| compound | space group | case | functional | remark | result |
|---|---|---|---|---|---|
| Mg2Cd2TeSe3 | C2 | - | DFT (PBEsol) | - | hole mass (harmonic mean over directions) 0.325 m_e; shear modulus (Hill average) 14.35 GPa; Young's modulus (Hill average) 39.02 GPa; highest zone-centre vibration of the computed cell 282.5 cm⁻¹; energy of mixing from MgCdSe2 and MgCdTe2 in the I-42d structure 7.935 meV/atom; Poisson's ratio (Hill average) 0.359 |
| Sc2AlN3 | P21/m | - | DFT (PBEsol) | - | hole mass (harmonic mean over directions) 0.428 m_e; shear modulus (Hill average) 155.6 GPa; Young's modulus (Hill average) 378.5 GPa; Poisson's ratio (Hill average) 0.216; longitudinal speed of sound in a polycrystal 10.00 km/s |
| Ag2In2GeO6 | C2/m | - | TASK | - | hole mass (harmonic mean over directions) 1.765 m_e |
| AgCd2AlS4 | I-42m | - | HSE06 hybrid DFT | doubtful | hole mass (harmonic mean over directions) 1.261 m_e |
| YAlN2 | Pna21 | - | mBEEF | - | hole mass (harmonic mean over directions) 1.124 m_e |
| Tl2O2ClBr | Pmm2 | - | PBEsol+D3 | doubtful | hole mass (harmonic mean over directions) 1.915 m_e |
| In2Ga4Te5Se | Cm | - | mTASK | - | hole mass (harmonic mean over directions) 0.456 m_e |
| ordered K0.5Na0.5C | Pnma | - | r2SCAN+D3(BJ)-ATM | - | hole mass (harmonic mean over directions) 1.982 m_e |
| Ca4H3F5 | P-43m | - | TM | - | hole mass (harmonic mean over directions) 2.100 m_e; median energy of the optical transitions 9.470 eV; energy of mixing from CaF2 and CaH2 in the Fm-3m structure 2.805 meV/atom |
| FePSe | P21/c | - | DFT (PBEsol) | doubtful: the gap is so narrow that the bands may be inverted | hole mass (harmonic mean over directions) 0.934 m_e |
| KTaO3 | Amm2 | - | HSE06 hybrid DFT | doubtful | hole mass (harmonic mean over directions) 1.401 m_e |
| Pb3CdTe4 | Cmmm | - | TASK | doubtful: the gap is so narrow that the bands may be inverted | hole mass (harmonic mean over directions) 0.106 m_e |
| CuAgCdI4 | C2 | - | HLE16 | - | hole mass (harmonic mean over directions) 1.206 m_e |
| ZrSnS4 | C2/m | - | HSE06+D3(BJ) | doubtful: differences from other cells or methods may come from unequal k-meshes, smearings or other settings | hole mass (harmonic mean over directions) 0.742 m_e |
| AgBO2 | I-42d | - | r2SCAN meta-GGA | doubtful | hole mass (harmonic mean over directions) 2.294 m_e |
| Rb2TiBr2Cl4 | I4/mmm | - | DFT-LDA | - | hole mass (harmonic mean over directions) 1.024 m_e; energy of mixing from Rb2TiBr6 and Rb2TiCl6 in the Fm-3m structure 3.517 meV/atom |
| PbN3Br | Pnma | - | DFT (PBEsol) | - | hole mass (harmonic mean over directions) 0.710 m_e; shear modulus (Hill average) 16.29 GPa; Young's modulus (Hill average) 41.71 GPa; Poisson's ratio (Hill average) 0.280; longitudinal speed of sound in a polycrystal 3.002 km/s |
| PtTeSe4 | P-1 | sheet, 1L | TM | doubtful | hole mass (harmonic mean over directions) 1.040 m_e |
| GeHfO3 | R3m | - | rev-vdW-DF2 | - | hole mass (harmonic mean over directions) 1.485 m_e |
| Hf3S3Se2Te | R3 | - | rVV10 | - | hole mass (harmonic mean over directions) 0.266 m_e; shear modulus (Hill average) 22.00 GPa; Young's modulus (Hill average) 54.46 GPa; elastic constant C11 114.5 GPa; elastic constant C12 23.96 GPa |
| LaYCu2Hf4N8 | Amm2 | - | r2SCAN+SOC | - | hole mass (harmonic mean over directions) 0.612 m_e |
| NaAgAl2Se4 | I-4 | - | HSE06 hybrid DFT | - | hole mass (harmonic mean over directions) 1.453 m_e; highest zone-centre vibration of the computed cell 371.1 cm⁻¹ |
| Ga4Al4Te3SeS4 | P3m1 | - | rev-vdW-DF2 | doubtful | hole mass (harmonic mean over directions) 0.267 m_e |
| GaGeO3 | P-31m | - | r2SCAN meta-GGA | - | hole mass (harmonic mean over directions) 0.868 m_e |
| Cs2Hg2Br2ICl3 | Pm | - | DFT (PBEsol) | doubtful | hole mass (harmonic mean over directions) 1.426 m_e |
| Ca4H7F | P-43m | - | PBEsol+D3 | - | hole mass (harmonic mean over directions) 0.287 m_e; shear modulus (Hill average) 34.32 GPa; Young's modulus (Hill average) 83.90 GPa; highest zone-centre vibration of the computed cell 1086 cm⁻¹; energy of mixing from CaF2 and CaH2 in the Fm-3m structure 0.233 meV/atom; Poisson's ratio (Hill average) 0.223 |
| Rb2KNaCu2As2 | Pm | - | DFT (PBEsol) | - | hole mass (harmonic mean over directions) 1.587 m_e; shear modulus (Hill average) 8.51 GPa; Young's modulus (Hill average) 22.43 GPa; highest zone-centre vibration of the computed cell 284.7 cm⁻¹; energy of mixing from RbKCuAs and RbNaCuAs in the Ama2 structure -3.551 meV/atom; Poisson's ratio (Hill average) 0.318 |
| ordered NaCl0.8Br0.2 | C2/m | - | r2SCAN+D3(BJ) | doubtful | hole mass (harmonic mean over directions) 1.631 m_e |
| NaHClBr | Cm | - | TASK | - | hole mass (harmonic mean over directions) 2.232 m_e |
| InGaSe2 | P3m1 | sheet, 1 layer | DFT-LDA | - | hole mass (harmonic mean over directions) 3.115 m_e |
| Sc2CrH6 | Fm-3m | - | r2SCAN meta-GGA | doubtful | hole mass (harmonic mean over directions) 3.237 m_e |
| Al8Sb3P5 | C2 | - | DFT (PBEsol) | - | hole mass (harmonic mean over directions) 0.332 m_e; energy of mixing from AlP and AlSb in the P42/mnm structure 65.34 meV/atom |